crystal	system	functional	remark	log10 of the reaction rate constant k in s⁻¹ at 25 °C, starting from the molecular precursor state beside the bond
amorphous TiO2	reaction Ti-O + H2O → Ti-OH + H-O of one molecule with one Ti-O bond, at one 2.02 Å bond picked as typical, with the attacked Ti bonded to 6 O, and the leaving O to 3 Ti at angles of 101° and 138° to the bond	transition-state theory on r2SCAN+rVV10	not checked against measurements; a learned potential made the glass; other bonds change too; may be several orders of magnitude too high; the search is unsure in glasses with a metal; includes the molecule's move from another atom, where it may react more easily; rough, as the saddle's unstable mode wasn't resolved; the attacked bond doesn't fully break; a higher saddle may lie on the way; no tunnelling or back reaction	5.0